First-principles data

crystal & case & theory & remark & result \\
\hline
abstraction reaction MoBr4 + H → MoBr3 + HBr in the gas phase & - & ωB97M-V//ωB97X-D3(BJ) & this method missed its lab check on transition metals' reaction enthalpies & enthalpy of reaction at 298 K -101.3 kJ mol⁻¹; Gibbs free energy of reaction at 100 °C and 1 bar -121.2 kJ mol⁻¹; Gibbs free energy of reaction at 200 °C and 1 bar -126.7 kJ mol⁻¹; Gibbs free energy of reaction at 300 °C and 1 bar -132.1 kJ mol⁻¹; Gibbs free energy of reaction at 400 °C and 1 bar -137.3 kJ mol⁻¹ \\
gas-phase reaction CoCl2 + H2 → CoHCl + HCl & - & ωB97M(2)//PBE0-D3(BJ) & not checked against measurements & reaction enthalpy at 298 K 151.6 kJ mol⁻¹ \\
gas-phase reaction La(iPr-fmd)3 + H2O → La(OH)(iPr-fmd)2 + HiPr-fmd & iPr-fmd: N,N'-diisopropylformamidinato & PBE0-D3(BJ) & not checked against measurements & reaction enthalpy at 298 K 30.0 kJ mol⁻¹; ΔS_rxn at 298 K and 1 bar 72 J/(mol K) \\
gas-phase reaction Al(CH3CH(CH2)CH3)Br2 → AlBr2 + CH3CH(CH2)CH3 & - & ωB97M(2)//PBE0-D3(BJ) & not checked against measurements & reaction enthalpy at 298 K 333.0 kJ mol⁻¹ \\
ligand redistribution SiH2I2(g) + AlH3(g) → SiH3I(g) + AlH2I(g) & - & PW6B95-D3(BJ)//ωB97X-D3(BJ) & not checked against measurements & enthalpy of reaction at 298 K -73.8 kJ mol⁻¹ \\
the gas-phase reaction ZrCl3(NiPr2) → ZrCl3(NHiPr) + propene & - & CCSD(T)//PBE0-D3(BJ) & not checked against measurements & reaction enthalpy at 298 K 83.2 kJ mol⁻¹ \\
gas-phase reaction Mg(NMe2)2 + NH3 → Mg(NH2)(NMe2) + HNMe2 & - & PBE0-D3(BJ) & not checked against measurements & reaction enthalpy at 298 K -9.6 kJ mol⁻¹; ΔS_rxn at 298 K and 1 bar 31 J/(mol K) \\
the gas-phase reaction [CH3][N]1[SiH]2[N]([CH3])[C]12[CH3] → [CH3][N]1[SiH]2[N][C]12[CH3] + CH3 & - & r2SCAN-D4//PBE0-D3(BJ) & - & reaction enthalpy at 298 K 245.2 kJ mol⁻¹ \\
gas-phase reaction BiCl3 + HF → BiFCl2 + HCl & - & r2SCAN-D4//PBE0-D3(BJ) & not checked against measurements & reaction enthalpy at 298 K 25.6 kJ mol⁻¹ \\
gas-phase reaction ZnBr2 → ZnBr + Br & - & ωB97M-V//PBE0-D3(BJ) in PySCF & - & reaction enthalpy at 298 K 367.1 kJ mol⁻¹ \\
the gas-phase ligand exchange Ni(acac)2 + BH3 → NiH(acac) + BH2OC(CH3)(CHC(CH3)(O)) & acac: acetylacetonate & PBE0-D3(BJ)//ωB97X-D3(BJ) & not checked against measurements; a ground state's spin is unsure & enthalpy of reaction at 298 K -12.9 kJ mol⁻¹ \\
gas-phase reaction HCl + SiF(OSiH3)3 → HF + SiCl(OSiH3)3 & second reactant: a molecular model of a fluoride; surface modeled: silica & PW6B95-D3(BJ)//ωB97X-D3(BJ) & not checked against measurements & enthalpy of reaction at 298 K 53.3 kJ mol⁻¹ \\